Calculated properties

At the r2SCAN level, YRhAu2 (space group P4/mmm, tetragonal) shows a reflectivity (450 nm) of 59 %, a reflectivity (550 nm) of 55 %, a reflectivity (633 nm) of 62 % and a reflectivity (650 nm) of 63 %.

At the r2SCAN level, BaAgAuIn (space group R3m) shows a reflectivity (450 nm) of 36 %, a reflectivity (550 nm) of 56 %, a reflectivity (633 nm) of 63 % and a reflectivity (650 nm) of 64 %.

At the r2SCAN level, La2Ni6Al (space group P-3m1, trigonal) shows a reflectivity (450 nm) of 50 %, a reflectivity (550 nm) of 58 %, a reflectivity (633 nm) of 59 % and a reflectivity (650 nm) of 59 %.

According to r2SCAN, Hf5PtZn4 (space group P4/mmm, tetragonal) has a reflectivity (450 nm) of 54 %, a reflectivity (550 nm) of 57 %, a reflectivity (633 nm) of 57 % and a reflectivity (650 nm) of 57 %.

According to r2SCAN, Fe2Rh (space group I4/mmm, tetragonal) has a reflectivity (450 nm) of 56 %, a reflectivity (550 nm) of 56 %, a reflectivity (633 nm) of 57 % and a reflectivity (650 nm) of 57 %.

According to r2SCAN, GaZr4N3 (space group P63/mmc, hexagonal) has a reflectivity (450 nm) of 59 %, a reflectivity (550 nm) of 66 %, a reflectivity (633 nm) of 64 % and a reflectivity (650 nm) of 64 %.

At the r2SCAN level, Hf3TiFe4 (space group P4/mmm) shows a reflectivity (450 nm) of 53 %, a reflectivity (550 nm) of 52 %, a reflectivity (633 nm) of 52 % and a reflectivity (650 nm) of 52 %.

At the r2SCAN level, bcc W shows a reflectivity (450 nm) of 52 %, a reflectivity (550 nm) of 56 %, a reflectivity (633 nm) of 54 % and a reflectivity (650 nm) of 54 %.

According to r2SCAN, V2Ni9Pt (space group P4/mmm, tetragonal) has a reflectivity (450 nm) of 70 %, a reflectivity (550 nm) of 71 %, a reflectivity (633 nm) of 70 % and a reflectivity (650 nm) of 70 %.

At the r2SCAN+rVV10 level, LaYBi2 (space group R-3m) shows a reflectivity (450 nm) of 41 %, a reflectivity (550 nm) of 40 %, a reflectivity (633 nm) of 40 % and a reflectivity (650 nm) of 39 %.

According to r2SCAN, Pd4Au2Bi3 (space group C2/m) has a reflectivity (450 nm) of 57 %, a reflectivity (550 nm) of 60 %, a reflectivity (633 nm) of 63 % and a reflectivity (650 nm) of 64 %.

At the r2SCAN+rVV10 level, Sr2YZrAs4 (space group P2/m, monoclinic) shows a reflectivity (450 nm) of 27 %, a reflectivity (550 nm) of 37 %, a reflectivity (633 nm) of 35 % and a reflectivity (650 nm) of 35 %.

According to r2SCAN, ScZr2TaO (space group P4/mmm) has a reflectivity (450 nm) of 56 %, a reflectivity (550 nm) of 59 %, a reflectivity (633 nm) of 59 % and a reflectivity (650 nm) of 59 %.

According to r2SCAN, Sc6Ir5Ga (space group Immm, orthorhombic) has a reflectivity (450 nm) of 31 %, a reflectivity (550 nm) of 48 %, a reflectivity (633 nm) of 61 % and a reflectivity (650 nm) of 64 %.

According to r2SCAN, Pd2Zn3In (space group P6/mmm, hexagonal) has a reflectivity (450 nm) of 57 %, a reflectivity (550 nm) of 51 %, a reflectivity (633 nm) of 49 % and a reflectivity (650 nm) of 51 %.

According to r2SCAN, ScIr5P (space group P4/mmm, tetragonal) has a reflectivity (450 nm) of 51 %, a reflectivity (550 nm) of 51 %, a reflectivity (633 nm) of 52 % and a reflectivity (650 nm) of 53 %.

At the r2SCAN level, BaAl2 (space group Imma) shows a reflectivity (450 nm) of 61 %, a reflectivity (550 nm) of 57 %, a reflectivity (633 nm) of 56 % and a reflectivity (650 nm) of 56 %.

At the r2SCAN level, V2FeAl (space group I4/mmm, tetragonal) shows a reflectivity (450 nm) of 56 %, a reflectivity (550 nm) of 52 %, a reflectivity (633 nm) of 54 % and a reflectivity (650 nm) of 55 %.

At the r2SCAN+rVV10 level, Cs6PdSb2 (space group R-3m, rhombohedral) shows a reflectivity (450 nm) of 34 %, a reflectivity (550 nm) of 30 %, a reflectivity (633 nm) of 24 % and a reflectivity (650 nm) of 26 %.

At the r2SCAN level, HfRh5As (space group P4/mmm) shows a reflectivity (450 nm) of 60 %, a reflectivity (550 nm) of 53 %, a reflectivity (633 nm) of 51 % and a reflectivity (650 nm) of 50 %.

According to r2SCAN, W3B2 (space group Immm, orthorhombic) has a reflectivity (450 nm) of 51 %, a reflectivity (550 nm) of 56 %, a reflectivity (633 nm) of 60 % and a reflectivity (650 nm) of 61 %.

At the r2SCAN level, Ta4Ru5Ge (space group P4/mmm) shows a reflectivity (450 nm) of 55 %, a reflectivity (550 nm) of 51 %, a reflectivity (633 nm) of 49 % and a reflectivity (650 nm) of 49 %.

According to r2SCAN, Ti4MnFe (space group P4/mmm) has a reflectivity (450 nm) of 54 %, a reflectivity (550 nm) of 54 %, a reflectivity (633 nm) of 54 % and a reflectivity (650 nm) of 54 %.

According to r2SCAN, Mg2CuGa (space group P21/m, monoclinic) has a reflectivity (450 nm) of 72 %, a reflectivity (550 nm) of 68 %, a reflectivity (633 nm) of 69 % and a reflectivity (650 nm) of 69 %.